First-principles data

| formula | symmetry | system | theory | remark | result |
|---|---|---|---|---|---|
| rupture of the silicon–chlorine bond in Si(OSiH3)(OH)2-Cl (a molecular model of SiO2 with residual chlorine) by the OH⁻ ion in aqueous medium | - | 3 further explicit waters, etchant at 1 mol/L, direct path with no adduct | ωB97M-V/C-PCM//B3LYP-D4 | this method missed its lab check | reactant-complex free energy at 25 °C, referenced to the free reactants -37.0 kJ mol⁻¹; Gibbs free energy of the transition state (Si–O formation, Si–Cl cleavage) relative to the separated reactants at 25 °C 7.6 kJ mol⁻¹; free energy of the product complex with respect to the isolated reactants at 25 °C -133.2 kJ mol⁻¹ |
| amorphous In-Zn-O with In:Zn = 1:1 | - | O atom (neighbours Zn at 1.99 Å (which has 4 O), Zn at 2.02 Å (4 O), Zn at 2.07 Å (4 O), In at 2.11 Å (5 O); 2.87 Å from the defect) at an O vacancy (charge +1; the missing O was bonded to 4 In; nearest metals In at 1.9 Å, In at 2.2 Å, In at 2.7 Å, In at 2.7 Å and Zn at 3.1 Å) | HSE06 on r2SCAN geometries | not checked against measurements; a learned potential made the glass; it may ionize in a larger cell; this form is never the stable one in HSE06 | oxygen-17 isotropic hyperfine coupling (HFC) -70.2 MHz; principal ¹⁷O hyperfine coupling constant of smallest magnitude -58.4 MHz; intermediate-magnitude principal value of the ¹⁷O hyperfine tensor -58.7 MHz; ¹⁷O hyperfine tensor eigenvalue of greatest magnitude -93.5 MHz |
| amorphous InGaZnO4 | - | Ga atom (bonded to 5 O; 3.60 Å from the defect) at an O vacancy (charge 0; the missing O was bonded to 2 In, 1 Ga and 1 Zn; nearest metals In at 2.1 Å, Zn at 2.2 Å, In at 2.3 Å, Ga at 2.4 Å and Zn at 3.3 Å) | LAK on r2SCAN geometries | such values missed their lab check; a learned potential made the glass | quadrupole interaction constant C_Q of the ⁷¹Ga nucleus -16.4 MHz |
| an extra Ir atom in amorphous SiO2 | - | charge +3, Fermi level at mid-gap, mean over cells' lowest sites | PBEsol on r2SCAN geometries | not checked against measurements; a learned potential made the glass | solution energy with bulk iridium as the reference state 11.30 eV; dissolution energy with respect to a free Ir atom 2.92 eV |
| F on O's site in amorphous Ga2O3 | - | charge -1, as a fluoride ion, with two electrons trapped near it, with F bonded to Ga at 1.83 Å, Ga at 2.27 Å | r2SCAN | a learned potential made the glass; the ion has left its site, so it's more like an interstitial near a neutral vacancy | highest local vibrational mode frequency of the defect (harmonic, frozen host) 497 1/cm; Bader charge q_Bader of that F -0.78 e |
| asymmetrical tilt boundary (-1 7 -6)/(-2 3 -1) in face-centered cubic rhodium, tilt axis [111], misorientation 33.3° | - | - | r2SCAN + Landauer transport | this method missed its lab check | area-normalized resistance 0.484 fΩ m²; mean electron reflection probability 52.9 %; G/A (Landauer) 1.092 ×10¹⁵ S/m² |
| formation of HfI3 and CH3I from HfI4 and CH3 via gas-phase abstraction | - | - | ωB97X-D3(BJ) | - | Hf–I interatomic distance for the bond that reacts in the first reactant 2.64 Å; Mayer bond order (MBO) of the reactive Hf–I bond in the first reactant 1.26; Hirshfeld charge q_Hf in reactant 1 0.39 e |
| the aqueous cleavage of the Si-O bond of Si(CH3)(OCH3)(CH2OC(O)(C(CH3)(=CH2)))-OCH3 by acid hydrolysis with H3O⁺ | - | 3 further explicit waters, etchant at 1 mol/L, associative path | ωB97M-V/SMD//B3LYP-D4 | this method missed its lab check; probably too high, as the hydronium must stay beside the bond | E_elec(RC) rel. to isolated reactants -54.8 kJ mol⁻¹; ΔE_elec of TS1 (Si–O formation, H transfer) vs. separated reactants -12.3 kJ mol⁻¹; electronic energy of the intermediate adduct with respect to the isolated reactants -25.5 kJ mol⁻¹; E_elec(TS2, Si–O breaking and H transfer) − E_elec(separated reactants) -7.1 kJ mol⁻¹; electronic energy of the product complex relative to the isolated reactants -51.5 kJ mol⁻¹ |
| gaseous Si(OSiH3) | - | name: (siloxo)silicon | PBE0-D3(BJ)//ωB97X-D3(BJ) | not checked against measurements | vertical ionization potential 6.84 eV; adiabatic IE 6.37 eV; E(neutral) − E(anion) with both at the neutral equilibrium geometry 0.65 eV; adiabatic electron affinity 0.87 eV; vertical photodetachment energy of the anion 1.09 eV |
| the reaction Al(Me-amd)I* → AlI* + Me-amd* on Al/Rh-terminated RhAl(110) | - | Me-amd: N,N'-dimethylacetamidinate | harmonic transition-state theory on rev-vdW-DF2 | this method missed its lab check on barriers; DFT didn't follow the whole path | log10 of the reverse reaction rate per site in s⁻¹ at unit coverages and 300 °C 11.2 |
| Pd2 Tl1 | Pnma | r2SCAN structure, axes b < a < c | LAK + Boltzmann transport with a constant mean free path | the same calculation in r2SCAN missed its lab check; so anisotropic that a polycrystal's value can lie far from the mean | 295 K Hall concentration (unsigned, from the mean Hall coefficient) 7.19 ×10²² cm⁻³; Hall mobility per nm of mean free path at 295 K 0.591 cm² V⁻¹ s⁻¹ |
| carbon | Fd-3m | substitutional germanium dopant paired with a carbon vacancy, net spin 2 μB at charge 0 and 1 μB at charge -1 | DD-r2SCAN | such values missed their lab check | vertical luminescence energy for conduction-band electron capture, initial defect charge 0 3.47 eV; vertical optical transition energy for electron ionization at q = -1 3.60 eV; vertical transition energy for radiative hole capture, initial charge state -1 1.99 eV; vertical absorption energy for exciting a valence band electron to the defect at charge 0 2.11 eV |
| otherwise H-terminated Si(001)-2×1 | - | gain peak (mostly the symmetric Si-H stretch of SiH3 bonded to Ge) in the infrared difference spectrum (after less before, reacting groups only, field normal to the surface, 20 cm-1 line width) of the step SiH4(g) → SiH3* + H* (at the two atoms of one dimer (bare Ge and bare Ge)), 2.4 nm² cell | r2SCAN+rVV10 | not checked against measurements; this method's intensities are noisy on Si and Ge, and weak ones by twofold or more; the product may have lower forms | gain in integrated IR intensity per cell, taken as that of one line of matching height 32 km/mol |
| alpha-titanium | - | diffusion of the Zr(Ti)-V(Ti) complex, path: the lowest for long-range travel | PBEsol | a rival form or path lies close; this method missed its lab check | minimum eigenvalue of ΔP_ij = P_ij(saddle) − ⟨P_ij(ground state)⟩, averaged over orientations, P being the elastic dipole tensor (positive for expansion) -3.7 eV; second-largest eigenvalue of the migration dipole tensor P_sad − ⟨P_gs⟩, ground state averaged over its orientations, positive sign for dilation -3.0 eV; maximum eigenvalue of the elastic dipole difference P_saddle − ⟨P_gs⟩, with ⟨ ⟩ the average over orientations (positive = expansive) 4.7 eV |
| amorphous In-Ga oxide (In:Ga = 1:1) | - | Ga atom (bonded to 4 O; 3.64 Å from the defect) at an O vacancy (charge +2; the missing O was bonded to 2 In and 1 Ga; nearest metals In at 2.1 Å, In at 2.4 Å, Ga at 2.6 Å, Ga at 3.6 Å and In at 3.7 Å) | LAK on r2SCAN geometries | such values missed their lab check; a learned potential made the glass; includes a lasting rearrangement of the glass | quadrupole interaction constant C_Q of the ⁷¹Ga nucleus -7.9 MHz |
| lone copper atom on a free-standing one-layer 1T-SnS2 membrane with one missing S atom in the top face | - | where it lands from above, in a periodic sheet of 47 atoms | r2SCAN+rVV10 | - | E_HOMO vs. vacuum level on the side with the atom -5.76 eV; E_LUMO − E_vac (atom side) -5.44 eV |
| the gas-phase dissociation Sn(OH)2⁺ → Sn(OH)⁺ + OH | - | - | ωB97M-V//ωB97X-D3(BJ) | not checked against measurements | 0 K dissociation energy 1.29 eV |
| the aqueous cleavage of the Si-C bond of Si(OH)F2-CH2SiH3 (a cluster model of SiC or SiCO) by F⁻ | - | 3 further explicit waters, etchant at 1 mol/L, associative path | DLPNO-CCSD(T)/CBS//B3LYP-D4 plus ωB97M-V/SMD solvation | this method missed its lab check | reactant-complex free energy at 25 °C, referenced to the free reactants 15.9 kJ mol⁻¹; Gibbs free energy change at 25 °C from the separated reactants to transition state 1 (Si-F bond-forming step) 28.1 kJ mol⁻¹; G(adduct intermediate) − G(separated reactants) at 25 °C 3.7 kJ mol⁻¹; Gibbs energy of the second transition state relative to the separated reactants (Si-O forms, Si-C breaks and H transfer, 25 °C) 148.2 kJ/mol; free energy of the product complex with respect to the isolated reactants at 25 °C -88.9 kJ mol⁻¹ |
| HNMe2 adsorbed on Ge(100)-(2×1), with one OH and one H on each dimer, and every OH on the same side of the row | - | coverage 0.78 per nm², intact | RPBE-D3//r2SCAN+rVV10 | not checked against measurements | ΔE_ads (negative means binding) -0.76 eV |
| wurtzite GaN containing 8.33 at.% yttrium relative to total cations | - | stress-free, one quasi-random Ga44Y4N48 cell | r2SCAN+rVV10 | - | volume per cation 23.56 Å³; lattice parameter ratio c/a 1.612; mean dimensionless internal parameter, u 0.3794 |
| HZO | Pc | hydrogen in an interstitial position paired with an oxygen self-interstitial, polar orthorhombic phase, Hf and Zr in alternate (001) planes, charge -1, at a 3-fold site of O, C1 symmetry, local vibrational mode: the 3rd highest of 3 found about its light atoms, a bend or wag of H across its bond to O | r2SCAN | further local modes may be missing | mode frequency (harmonic) 916 1/cm; harmonic wavenumber after ¹⁶O → ¹⁸O isotopic substitution of the defect's oxygen 914 1/cm |
| CH3C(CH2)NCHC* dissociation to CH2C(CH2)NCHC* + H* on Ni-terminated δ-Ni2Si(100) (cell axes ordered b < a < c) | - | - | harmonic transition-state theory on RPBE//rev-vdW-DF2 | the surface itself rearranges | log10 of the forward rate coefficient in s⁻¹ at 200 °C 3.3; log10 of the forward rate coefficient in s⁻¹ at 300 °C 4.9; log10 of the forward rate coefficient in s⁻¹ at 400 °C 6.1; log10 of the reverse reaction rate per site in s⁻¹ at unit coverages and 300 °C 8.2 |
| a free-standing (001) film of 3 cation layers cut from rutile (P42/mnm) TiO2 | - | bare, held to its symmetry | LDA on r2SCAN+rVV10 geometries | not checked against measurements; keeps its phase only while its symmetry is held | E_surf (mean of both faces) 2.33 J/m^2; absolute value of the vacuum-level discontinuity across the film 0.00 eV |
| C2H5 on Si-terminated C54-TiSi2(111) | - | - | r2SCAN+rVV10//rev-vdW-DF2 | the same calculation in rev-vdW-DF2 missed its lab check | energy of formation from CH4(g) and H2(g) 0.94 eV |